Computed values

tetragonal (P42/nmc) Hf0.5Zr0.5O2 with Sn on 6.25% of the cation sites, clamped to the polar phase's (111) plane at 0% biaxial strain, in its own lowest orientation, one quasi-random Hf15Zr15Sn2O64 cell
functional: r2SCAN
remark: the same calculation in r2SCAN+rVV10 missed its lab check
ΔE vs. polar Pca21 film: 50.3 meV per formula unit

the gas-phase dissociation ScEt2(OH) → ScEt(OH) + C2H5
functional: B2GP-PLYP-D3(BJ)//ωB97X-D3(BJ)
remark: not checked against measurements
energy required to break the bond at T = 0 K: 2.78 eV

In_6 on bare Si(100)-p(2×2) featuring buckled surface dimers, no passivation, unreacted with the surface
functional: HSE06+D3(BJ)//r2SCAN+rVV10
remark: the same calculation in r2SCAN+rVV10 missed its lab check; the flat form isn't level
energy change on going from the flat-lying to the heaped or upright form: 1.25 eV

Si-Si bond-breaking attack of HF2⁻(aq) on the SiH(SiH3)2-SiH3 cluster model of silicon, 4 further explicit waters, etchant at 1 mol/L, an alternative to the lowest path found, associative path
functional: r2SCAN-D4/SMD//B3LYP-D4
remark: this method missed its lab check; rough, as a constrained structure stands in for a saddle
activation free energy at 25 °C (largest rise from the reactants or any earlier minimum): 125.3 kJ/mol

Co (Fm-3m, No. 225), Be_Co center
functional: PBEsol
remark: the same calculation in RPBE missed its lab check
V_rel: -2.6 Å³
slope of the defect formation energy versus biaxial strain in the (111) plane (tensile positive): 57 meV/%
strain derivative of the defect formation energy under uniaxial tension along [100]: 11 meV/%

a shorted capacitor of polar (Pca21) HfO2 (001) between W(110) electrodes, 8 cation planes thick, bcc W strained to fit the film, abrupt single-domain model, polarization counted from cubic fluorite, with 1/2 O added and 1/2 H added for each outermost cation at its top interface, polarized away from the top interface, planes counted from the interface that the polarization points away from
functional: r2SCAN+rVV10
remark: not checked against measurements
polar cation–anion offset (out of plane, cation plane no. 1): 0.29 Å
polar cation–anion offset (out of plane, cation plane no. 2): 0.28 Å
polar cation–anion offset (out of plane, cation plane no. 3): 0.30 Å
polar cation–anion offset (out of plane, cation plane no. 4): 0.30 Å
polar cation–anion offset (out of plane, cation plane no. 5): 0.30 Å
polar cation–anion offset (out of plane, cation plane no. 6): 0.30 Å

an extra S atom in amorphous Ti35Al15N50, in one cell, at the most stable site, with nearby atoms Al 2.33, Ti 2.46, Ti 2.50, Ti 2.55, Ti 2.57, Ti 2.69 Å away, without zero-point energy
functional: RPBE on rescaled r2SCAN geometries
remark: not checked against measurements; a most stable site has a host atom moved to another place, and a lower one may have been missed; a learned potential made the glass
energy of solution per solute atom at the most favorable site with respect to gas-phase triplet S2: -1.52 eV

gas-phase dissociative ionization e⁻ + SeCl(NHtBu) → SeCl⁺ + NHtBu + 2 e⁻
functional: CCSD(T)//ωB97X-D3(BJ)
remark: not checked against measurements
thermochemical threshold Eth(0 K): 11.91 eV

protonolysis reaction SiBr2(NH2)2(g) + NH3(g) → SiBr(NH2)3(g) + HBr(g)
functional: r2SCAN-D4//ωB97X-D3(BJ)
remark: the same calculation in ωB97M-V missed its lab check on activation energies; the saddle lies below the separated products; a lower saddle may exist
activation enthalpy ΔH‡ at 298 K for the singlet pathway from isolated reactants: -16.4 kJ/mol

clean α-Al2O3(1-102) surface, ordered monolayer of the alcohol C4H10O (R-OH → RO* + H*, R = butyl, H* on a surface anion), 2.74 molecules per nm², 2 per cell
functional: r2SCAN+rVV10 on rev-vdW-DF2 geometries
remark: not checked against measurements; protons moved, so the layer isn't quite the equation's product
average reaction energy per adsorbate (uncoated surface and gas as reference, negative = favourable): -2.21 eV

reaction Cu(hfac)2* → Cu(CF3C(O)CC(CF3)O)(hfac)* + H* on Al-terminated θ-CuAl2(001) precovered with 2.7 C2H5 per nm², 1.83 nm² cell, hfac: hexafluoroacetylacetonate
functional: rev-vdW-DF2
remark: this method missed its lab check on clean surfaces' barriers; the surface itself rearranges; a lower path, on which other bonds change too, may exist; further bonds break past the saddle
Ea,app (from the gas-phase reactant): -2.92 eV

monoclinic HfO2 (P21/c, No. 14), In_Hf-N_O, charge -1, spin 1/2, on the O site with 3 Hf at a mean 2.08 Å, about C1 symmetry, nucleus: O with 4 Hf at 2.13 to 2.25 Å, 2.94 Å from the atom with the most spin
functional: HSE06
remark: this charge is never the stable one
PAW-sphere p spin population of the atom: 0.011 electrons

amorphous oxide of In and Ga in the atomic ratio 3:1, O atom (neighbours Ga at 1.85 Å (which has 4 O), In at 2.10 Å (5 O), In at 2.19 Å (5 O), In at 2.64 Å (6 O)), defect-free, quenched sample 6, 1 eV broadening, energy scale calibrated to ZnO's measured peak
functional: r2SCAN with a full core hole
remark: not checked against measurements; a learned potential made the glass
O K-edge σ_abs at peak 1 of 3: 0.96 Mb
oxygen K-edge photoabsorption cross section at peak 2 of 3: 0.88 Mb
oxygen K-edge X-ray absorption cross section at peak 3 of 3: 0.39 Mb

Si dangling bond (backed by three C) with added O near the interface of nitrided SiO2 on the polar faces of 4H-SiC, 0.7 Å into the 4H-SiC from interface 1, the Si face, (0001), of 4H-SiC against nitrided SiO2
functional: HSE06
remark: one site in one model; the site was built around H, so may be tight; a lower structure may be missing; the passivant also bonds to other atoms; not checked against measurements
energy gain on capture of a free O atom (positive if bound) without change of the charge state -1: 7.88 eV
oxygen binding energy referenced to the isolated atom (εF = E_VBM of 4H-SiC, positive if favorable): 3.51 eV
energy released on binding a free O atom with the Fermi level in the middle of the 4H-SiC band gap: 6.61 eV
O binding energy relative to the gas-phase atom (positive when bound, electron chemical potential at the 4H-SiC CBM): 7.88 eV

H interstitial in amorphous In-Ga-O (In:Ga = 1:2), 180-atom sample no. 6
functional: HSE06 + transition-state theory with r2SCAN prefactors
remark: a learned potential made the glass; the activation energy is too high, to judge by measurements
log₁₀(D₀ / cm² s⁻¹) for charge state +1, 100–400 °C: -1.9

bare (100)-oriented MgO surface, ordered monolayer of the thiol C8H18S (R-SH → RS* + H*, R = octyl, H* on a surface anion), 3.25 molecules per nm², 2 per cell
functional: r2SCAN+rVV10 on rev-vdW-DF2 geometries
remark: this kind of calculation missed its lab check; such changes were mostly too negative; protons moved, so the layer isn't quite the equation's product
work function shift ΔΦ on coating (vacuum-level step, excluding band bending): 0.92 eV

Mg solute at the Σ5(310)[001] STGB in fcc Ir, substituting for Ir 1.8 Å from the boundary plane, one solute atom per 0.94 nm²
functional: r2SCAN
remark: this method missed its lab check
impurity segregation energy with respect to the substitutional position in bulk Ir (negative = attractive): 0.17 eV

4H-SiC (P63mc), Al on Si's site next to a vacancy of C, 4H polytype, charge -1, Cs symmetry, local vibrational mode: the only one, mostly of atoms other than the defect's Al, in a phonon gap
functional: PBEsol at r2SCAN's lattice
remark: its lab check passed, but had no case like this; the ground state's spin is unsure
harmonic frequency: 686 cm⁻¹

amorphous oxide of Ga and Zn in the atomic ratio 1:1, Zn atom (neighbours O at 1.91, 2.00 and 2.12 Å; H at 1.58 Å; nearest metal Zn at 2.92 Å; 1.58 Å from the defect) at an O vacancy with one H 2.2 Å away (charge -1; as H on metal; the missing O was bonded to 1 Ga and 3 Zn; the metals nearest to the vacant site are Zn at 1.5 Å, Zn at 1.9 Å, Zn at 2.1 Å, Ga at 2.3 Å and Ga at 3.4 Å)
functional: LAK ΔSCF on r2SCAN geometries
remark: not checked against measurements; a learned potential made the glass; the structure isn't a minimum in HSE06; metals trap two of the electrons; without the cell's charged background, about 0.2 eV higher per unit of positive charge
Zn 2p BE shift vs. mean Zn BE of the defect-free film: -0.17 eV

SiBr2I* → SiBr2* + I* on the Si/Ti-terminated C54-TiSi2(131) surface (lattice parameters a < b < c)
functional: rev-vdW-DF2
remark: a reactant or product has no intact minimum
Si-I bond length in the transition state (breaking bond): 3.19 Å
modulus of the imaginary harmonic frequency of the transition structure on a rigid slab: 62 cm⁻¹
net adsorbate charge at the transition state from Bader analysis: -0.84 e
ZPE(TS) − ZPE(reactant state): -0.01 eV

a shorted capacitor of wurtzite Al0.67Sc0.33N (0001) on Mo(110) and under Ru(0001), 8 cation planes thick, ordered alloy with zigzag chains of the rarer cation, bcc Mo and hcp Ru strained to fit the film, abrupt single-domain model, polarized away from the top interface, planes counted from the interface that the polarization points away from
functional: r2SCAN+rVV10
remark: not checked against measurements
PDOS of cation plane 1 at the Fermi level: 0.027 per eV per cation
PDOS of cation plane 2 at the Fermi level: 0.0027 per eV per cation
PDOS of cation plane 3 at the Fermi level: 0.00039 per eV per cation
PDOS of cation plane 4 at the Fermi level: 8.9e-05 per eV per cation
PDOS of cation plane 5 at the Fermi level: 0.00028 per eV per cation
PDOS of cation plane 6 at the Fermi level: 0.0014 per eV per cation

H/Ge(110) surface, H-covered everywhere but the reaction site, reaction Si2H5* + H* → SiH2* + SiH4(g) (elimination from an adsorbed fragment; the group's SiH3 leaves with the other site's H) at two bonded surface atoms (Ge-Si2H5 and Ge-H), 1.36 nm² cell
functional: transition-state theory on rev-vdW-DF2//r2SCAN+rVV10
remark: not checked against measurements
log10 of the rate coefficient for crossing the barrier, in s⁻¹, at 300 °C: -3.3
log10 of the rate coefficient for crossing the barrier, in s⁻¹, at 400 °C: -0.8
log10 of the rate coefficient for crossing the barrier, in s⁻¹, at 500 °C: 1.1

cleavage of CCO* into C2* and O* on Al/Cu-terminated η2-CuAl(001) (setting with b shortest and a longest)
functional: rev-vdW-DF2
remark: not checked against measurements
ΔE_rxn (species adsorbed separately): -0.35 eV

amorphous SiO2 with a surface OH concentration of 4.1 × 10¹⁴ cm⁻², etch step (*O)3Si(OH) + HCl(g) + H2O(g) → (*O)3SiCl + H2O(g) + H2O(g) (HCl replacing OH, with H2O as the proton's relay), at a site where one Si atom starts bonded to O at 1.59, O at 1.61, O at 1.64, O at 1.65 Å, 1.45 nm² cell
functional: transition-state theory on rev-vdW-DF2//r2SCAN+rVV10
remark: r2SCAN+rVV10 missed its lab check on barriers; a higher saddle may lie on the way; one patch of a glass that a learned potential made; one site of one small amorphous model; the products lie above the transition state; the saddle covers only a later part of the step; the surface is metastable, as it has a lower form
log10 k_ads→TS (s⁻¹) at 25 °C, adsorbed state as reactant: -8.3
log10 k_ads→TS (s⁻¹) at 250 °C, adsorbed state as reactant: 0.5
log10 k_ads→TS (s⁻¹) at 600 °C, adsorbed state as reactant: 5.1

amorphous mixed oxide of indium, gallium and zinc in the atomic proportions 2:3:1, O atom (bonded to 2 In, 1 Ga and 1 Zn at 1.85 to 2.26 Å), defect-free, quenched sample 5
functional: r2SCAN
remark: such values missed their lab check; a learned potential made the glass
electric quadrupole coupling constant C_Q of the O-17 nucleus: 3.51 MHz
quadrupole asymmetry parameter η: 0.78

P absorbed interstitially below the TiN(100) surface, 1.4 P atoms/nm², most stable site 2.15 to 4.3 Å deep
functional: BEEF-vdW on rescaled rev-vdW-DF2 geometries
remark: the same calculation in rev-vdW-DF2 missed its lab check on pure metals; metastable, as a structure with a displaced host atom lies over 1 eV lower
E_abs(P) vs. PH3(g) − 3/2 H2(g) (exothermic if < 0): 8.36 eV
energy difference ΔE with respect to P at the surface adsorption site: 8.40 eV

monoclinic ZrO2 (P21/c, No. 14), Mo_Zr center, charge 0, spin 1, about C1 symmetry, nucleus: Zr with 7 O at 2.05 to 2.28 Å, 3.43 Å from the atom with the most spin
functional: r2SCAN on HSE06 geometries
remark: hardly checked against measurements for such a metal; the isotropic part lacks core polarization; in a test radical the isotropic part was over 25% off the all-electron value
axial hyperfine parameter b of ⁹¹Zr (defined by A∥ = a + 2b): -0.41 MHz

OH-terminated anatase TiO2(001) (4.7 terminal OH nm⁻²), C atom (bonded to 2 H, C and Si) of intact adsorbed Si(nPr)(OMe)3, coverage 0.78 per nm²
functional: PBEsol ΔSCF on r2SCAN+rVV10 geometries
remark: not checked against measurements; the real surface's full reconstruction is left out
core-level C 1s binding-energy shift (relative to C bonded to 2 H, C and Si in gaseous Si(nPr)(OMe)3): -0.36 eV

Si3N4 on polar-face GaN, N vacancy (charge -1; 4.0 Å into the amorphous Si3N4 from the interface at the N face (000-1) of GaN; nearest its centre are Si at 1.3 Å, Si at 2.1 Å and N at 2.3 Å) in a stack
functional: PBEsol on HSE06 geometries
remark: atoms' shifts narrowly missed their lab check; one small model of the interface; a bond of the stack has broken
defect-induced initial-state ΔEB(N 1s) for one atom at a distance of 2.8 Å from the defect center: -0.35 eV
defect-induced N 1s XPS binding energy shift in the initial-state approximation for the one atom of the lower-valued of 2 types located 3.0 Å from the center of the defect: -0.38 eV
mean initial-state N 1s core-level shift (CLS) in binding energy due to the defect for 2 atoms at 3.0 Å from its centre (higher in value of 2 inequivalent sets there): -0.24 eV
defect-induced initial-state ΔEB(Si 2p) for one atom at a distance of 3.0 Å from the defect center: -1.58 eV
defect-induced Si 2p XPS binding energy shift in the initial-state approximation for the one atom of the lower-valued of 2 types located 3.1 Å from the center of the defect: -0.35 eV
initial-state contribution to the defect-induced Si 2p binding-energy shift ΔEB of an individual atom 3.1 Å from the defect center (algebraically higher of 2 distinct shifts at that distance): -0.12 eV

amorphous indium gallium zinc oxide (In:Ga:Zn = 1:2:1 in atomic ratio) with interstitial hydrogen, charge +1, as a hydroxyl whose O is bonded to Ga at 1.93 Å, Ga at 1.94 Å, with the next O 2.19 Å from H
functional: r2SCAN
remark: a learned potential made the glass; this method's wavenumbers just missed their lab check
O-H stretching mode frequency (harmonic): 3657 cm⁻¹
O–H bond length: 0.970 Å
Bader charge of H: 0.61 e

amorphous oxide of Ga and Zn in the atomic ratio 2:1, O atom (neighbours Ga at 1.90 Å (which has 4 O), Ga at 1.90 Å (4 O), Ga at 1.95 Å (4 O); 2.37 Å from the defect) at an O vacancy (charge +2; the missing O was bonded to 2 Ga and 2 Zn; nearest metals Ga at 2.2 Å, Zn at 2.4 Å, Ga at 2.4 Å, Zn at 2.7 Å and Zn at 2.8 Å), 1 eV broadening, energy scale calibrated to ZnO's measured peak
functional: r2SCAN with a full core hole
remark: not checked against measurements; a learned potential made the glass
O K-edge σ_abs at peak 1 of 4: 1.30 Mb
oxygen K-edge photoabsorption cross section at peak 2 of 4: 0.62 Mb
oxygen K-edge X-ray absorption cross section at peak 3 of 4: 0.70 Mb
cross section at the 4th of 4 maxima in the O K-edge XANES: 0.73 Mb

non-crystalline Si2N2O, reaction Si-N + CH3OH → Si-OCH3 + H-N of one molecule with one Si-N bond, at one 1.72 Å bond picked for a low transition state, with the attacked Si bonded to 1 O and 3 N, and the leaving N to 3 Si at angles of 87° and 122° to the bond
functional: PBE0-D3(BJ) on r2SCAN+rVV10 geometries
remark: a learned potential made the glass
calculated Γ-point band gap of the cell before the molecule is introduced: 4.96 eV
calculated HOMO–LUMO gap of the reactant-complex cell at Γ: 5.04 eV